Calculated properties

W(NtBu)2(NMe2)2 adsorbed on bare hexagonal La2O3(0001), coverage 0.62 per nm², intact; r2SCAN+rVV10; shortest bond from adsorbate N to surface La: 2.71 Å; shortest bond from adsorbate W to surface O: 2.05 Å; largest change in W-N bond length on adsorption: 0.153 Å; largest change in C-N bond length on adsorption: 0.031 Å; largest change in C-H bond length on adsorption: 0.013 Å